DFT results

crystal	symmetry	theory	alloy formation enthalpy from the R3 parent compounds GaIn3O6 and GaLu3O6 [meV per atom]
GaLuIn2O6	No. 146	PBE+D3	0.407